weberite-type TaLa3O7, conduction electrons
functional: r2SCAN + SOC
thermopower at 900 K for a doping level of 1e+18 cm⁻³: -740 μV/K
thermopower at 900 K for a doping level of 1e+19 cm⁻³: -541 μV/K
thermopower at 900 K for a doping level of 1e+20 cm⁻³: -343 μV/K
thermopower at 900 K for a doping level of 1e+21 cm⁻³: -147 μV/K